Computed values

cation–anion codoped Pca2₁ Hf0.5Zr0.5O2 (Nb on 6.25% of cation sites, N on 3.12% of anion sites), stress-free, one quasi-random Hf15Zr15Nb2O62N2 cell
functional: r2SCAN+rVV10
remark: not checked against measurements
Hill bulk modulus: 216 GPa
Hill shear modulus: 114 GPa

surface step cyclo[CH(SiI2)CHCHCHCH]* → (Cp)* + SiI2* on the Ru/Si-terminated CsCl-type RuSi(110) surface
functional: rev-vdW-DF2
remark: this method missed its lab check
activation barrier from the adsorbed reactant: 0.90 eV

SiCl2I2(a) → SiCl2I(a) + I(a) on the Si-terminated (10-12) face of TaSi2
functional: RPBE//rev-vdW-DF2
energy of the transition state relative to the gas-phase reactant: 0.64 eV

W in Im-3m, free-standing 0.6 nm diameter [110] nanowire, 8 atoms per repeat
functional: PBEsol on rescaled r2SCAN geometries
remark: not checked against measurements
excess energy over the bulk crystal (0 K): 2.517 eV/atom
excess energy per nominal surface area (0 K): 3.84 J/m²

OH-terminated amorphous SiO2 (4.1 OH nm⁻²), reaction O-H* + Hf(NEtMe)4 → O-Hf(NEtMe)3* + HNEtMe (Hf(NEtMe)4 = tetrakis(ethylmethylamido)hafnium) at a full inhibitor layer of acetic acid (bound by AcOH + OH* → C2H3O2* + H2O; 3.4 per nm²), less one molecule per cell,, 1.45 nm² cell
functional: HSE06-D3(BJ)//r2SCAN+rVV10
remark: not checked against measurements; one patch of a glass that a learned potential made; the separated products may be too high; the slab has a lower form
reaction energy (from the separated reactants to the separated products): -1.55 eV

fluorinated α-Al2O3(1-102), with 8.2 terminal F and 8.2 bridging F per nm², etch step *AlF3 + HCl(g) → *AlF3-Cl + H (on 1 O) (HCl splitting its H-Cl bond), 1.22 nm² cell
functional: rev-vdW-DF2//r2SCAN+rVV10
remark: not checked against measurements; a higher saddle may lie on the way; a lower path may exist; a surface atom is also pulled from its site; other bonds change too; the product isn't quite the equation's; the saddle covers only a later part of the step; the saddle covers only part of the step; the surface is metastable, as it has a lower form
reverse barrier: 2.97 eV

slab model of the monoclinic Hf0.5Zr0.5O2 (110) surface (P21/c, free-standing, 3 cation layers), Hf and Zr in alternate planes, bare
functional: one-shot HSE06 on r2SCAN+rVV10 orbitals and geometries
remark: not checked against measurements; it may have no barrier to the lower form; only metastable
surface energy (mean of both faces): 1.8 J/m2
energy relative to the bulk monoclinic (P21/c) phase: 1424.7 meV per cation

InGaZnO4 (R3m) with [Sb_Zn] = 7.7×10²⁰ cm⁻³ (6.25% of all Zn sites), crystal with Ga and Zn in separate layers, periodic array of neutral dopants, at the undoped r2SCAN lattice, site symmetry m, no spin-orbit coupling
functional: TASK on r2SCAN geometries
remark: not checked against measurements
band velocity relative to the undoped band's (corrected for the array's band folding, at the Fermi surface): 0.90
spectral weight kept by the unfolded band (at the Fermi surface): 91 %
share of the band on Sb (at the Fermi surface): 1.7 %
share of the band on the replaced atom before doping (at the Fermi surface): 0.5 %

gas-phase dissociative ionization e⁻ + Se(SiMe3)Cl → Se(SiMe3)⁺ + Cl + 2 e⁻
functional: B2GP-PLYP-D3(BJ)//ωB97X-D3(BJ)
remark: not checked against measurements
thermochemical threshold energy at 0 K: 10.96 eV

gaseous GeMeCl3
functional: PBE0-D3(BJ)
dipole moment: 2.72 D
HOMO energy: -9.16 eV
calculated HOMO-LUMO gap: 7.76 eV
zero-point energy: 108.0 kJ/mol
standard entropy at 298 K: 368 J/(mol K)
harmonic wavenumber of the strongest infrared band: 434 cm-1

(2×1)-reconstructed Si(100) surface with each dimer atom capped by one H, C atom (in C4H12NSi; bonded to 2 H, N and C; one of 2 alike) of the adsorbed product of the step Si-H* + SiH2(NEt2)2 → Si-SiH2(NEt2)* + HNEt2, coverage 0.85 per nm²
functional: r2SCAN+rVV10
remark: the product may have lower forms
shortest bond length C-H: 1.09 Å
longest bond length C-H: 1.10 Å
bond length C-N: 1.46 Å
bond length C-C: 1.53 Å
height above the adsorbate-free surface's top heavy atom: 4.2 Å

the gas-phase dissociative ionization e⁻ + Zn(SMe) → Zn⁺ + SMe + 2 e⁻
functional: r2SCAN-D4//ωB97X-D3(BJ)
remark: not checked against measurements
thermochemical threshold energy at 0 K: 10.53 eV

reactant complex of the gas-phase protolysis Ir(EtCp)(cod) + HI → Ir(cod)I + EtCpH, singlet; EtCpH: 1-ethylcyclopentadiene, cod: 1,5-cyclooctadiene
functional: r2SCAN-D4//ωB97X-D3(BJ)
remark: not checked against measurements
enthalpy at 298 K relative to the separated reactants: -29.6 kJ/mol

hydrogenated amorphous silicon carbonitride (SiCN:H) with 21% H (modelled as Si46N32C26H28), reaction Si-H + H2O → Si-OH + H2 of one molecule with one Si-H bond, at the bond with the lowest transition state found
functional: rev-vdW-DF2 on r2SCAN+rVV10 geometries
remark: barely checked against measurements; the glass is a bond-switching model; this glass's gap and easiest reactions may be those of defects; probably about 0.2 eV too low, to judge by coupled cluster on molecules
activation barrier (from the molecule's lowest state beside the bond): 1.45 eV

Ge(100) (2×1) reconstructed surface with every dimer atom capped by one H, reaction Ge-H* + SiH3Me → Ge-SiH2Me* + H2 (SiH3Me = methylsilane), 1.28 nm² cell, gas at 10 Pa
functional: transition-state theory on rev-vdW-DF2//r2SCAN+rVV10
remark: this method missed its lab check on sticking probabilities; other bonds change too
log10 of the net rate per site in s⁻¹, ignoring competing reactions (150 °C): -14.4
log10 of the net rate per site in s⁻¹, ignoring competing reactions (250 °C): -11.5
log10 of the net rate per site in s⁻¹, ignoring competing reactions (350 °C): -9.4
log10 of the net rate per site in s⁻¹, ignoring competing reactions (450 °C): -7.9

low-density amorphous structure of InGaZnO4 at 5.53 grams per cubic centimetre, H atom (neighbours In at 1.68 Å (which has 3 O); nearest O at 2.36 and 2.58 Å) at an O vacancy holding one H (charge 0; as H on metal; the missing O was bonded to 2 In and 1 Zn; nearest metals In at 1.9 Å, In at 2.3 Å, Zn at 2.4 Å, In at 3.2 Å and Zn at 3.3 Å)
functional: LAK on r2SCAN geometries
remark: not checked against measurements; a learned potential made the glass; this form is never the stable one in HSE06
isotropic ¹H hyperfine coupling: 80.6 MHz
principal ¹H hyperfine value (smallest in size): 79.3 MHz
principal ¹H hyperfine value (middle in size): 79.6 MHz
principal ¹H hyperfine value (largest in size): 83.1 MHz